[r2SCAN (unrelaxed)] Se impurity occupying Si site 4 in the amorphous Ti0.50Si0.50 contact film on Si (sample 18, neighbouring atoms: 2 Ti and 3 Si): segregation energy from the bulk = -1.60 eV, shift of the electron barrier = -0.316 eV